Simulation summary

When TiRu$_{3}$ (P6$_{3}$/mmc) is calculated with DFT (PBEsol), the formation enthalpy is -0.20 eV per atom.